First-principles data

Crystal	Symmetry	Method	Remark	Net moment [μB/atom]	expt.
SrRh2Bi2	P4/nmm, No. 129	r2SCAN+rVV10	the magnetic order is undecided	0.00	-
HfTiRu4Ge2	R-3m, No. 166	r2SCAN meta-GGA	-	0.00	-
CsRbSc4Hf6N12	P2/m, No. 10	r2SCAN meta-GGA	-	0.00	-
CsSr3Zn3Si20	P42/mmc, No. 131	r2SCAN meta-GGA	-	0.00	-
Pt2Ga3	P-3m1, No. 164	r2SCAN+rVV10	-	0.00	-
anhydrous zinc sulfate	Cmcm, No. 63	HSE06 hybrid DFT	-	0.00	-
Rb3Sc3Te2Se4	P-3m1, No. 164	r2SCAN+rVV10	-	0.00	-
LaW4Mo2N9	Amm2, No. 38	r2SCAN meta-GGA	-	0.00	-
Sr3LaAl2Ta2O12	P-4m2, No. 115	r2SCAN meta-GGA	the magnetic order is undecided	0.05	-
CsCuSc2S4	P2/m	r2SCAN+rVV10	-	0.00	-
manganese diboride	P6/mmm, No. 191	DFT (PBEsol)	-	0.00	saturation moment per atom = 0.19 μB (per Mn atom, corrected for Mn3B4 impurity)
ZnAl2GeN4	Pmn21, No. 31	r2SCAN meta-GGA	-	0.00	-
FeCrO3	R3c, No. 161	r2SCAN+U	-	0.00	-
Ni3GaAlSi4	Imm2, No. 44	r2SCAN meta-GGA	-	0.00	-
Th10Pt8Sn5	P4/mbm, No. 127	r2SCAN meta-GGA	-	0.00	-
Sr8SiBi2Te3	C2, No. 5	r2SCAN+rVV10	-	0.00	-
NiTi7V7O24(PO4)	P1, No. 1	r2SCAN+U	the magnetic order is undecided	0.18	-
Hf11Au6N6	Pmmn	r2SCAN meta-GGA	-	0.00	-
Ti7C5As4	R-3m	r2SCAN meta-GGA	-	0.00	-
Cu2TiF6	P42/mnm	r2SCAN meta-GGA	-	0.00	-
SnAs7	R-3m	r2SCAN+rVV10	-	0.00	-
Ti2Au3C	P-3m1, No. 164	r2SCAN meta-GGA	-	0.00	-
Ni	P4132	r2SCAN meta-GGA	-	0.71	Ni (fcc, Fm-3m): saturation moment per atom = 0.604 μB
Ni16CoSi7O32	Cm, No. 8	r2SCAN+U	-	0.00	-
MnFe3As8	P2/m, No. 10	r2SCAN meta-GGA	-	0.00	-
PtSnS	Pca21, No. 29	r2SCAN+rVV10	-	0.00	-
copper chromate	P-1, No. 2	r2SCAN+U+rVV10	the magnetic order is undecided	0.06	-
CaMgTe2	I41/amd, No. 141	r2SCAN+rVV10	-	0.00	-
cesium ditungstate	P21/c, No. 14	r2SCAN meta-GGA	-	0.00	-
potassium bismuthate	R-3, No. 148	r2SCAN+rVV10	-	0.00	-
Mg15NiSi16As32	P2, No. 3	r2SCAN meta-GGA	-	0.00	-
yttrium oxytelluride	I4/mmm, No. 139	r2SCAN+rVV10	-	0.00	-